scattering in proportion to the density of states in r2SCAN with spin-orbit coupling predicts that rutile SnO₂ (space group P4₂/mnm, #136) (temperature: 600, doping: 21) has a Seebeck coefficient with 10²¹ holes per cm³ at 600 K, with scattering in proportion to the density of states of 42.9 μV/K.